First-principles data

| Formula | Symmetry | Case | Theory | E<sub>surf</sub> [J/m^2] |
|---|---|---|---|---|
| Sc<sub>5</sub>BiTe<sub>4</sub>(010) | Immm | 8.8 Å film | PBEsol | 0.44 |